Calculated properties

SnGe(10-10) in P6_3mc, No. 186, H-passivated thin film, t = 7.5 Å; r2SCAN; IP 4.65 eV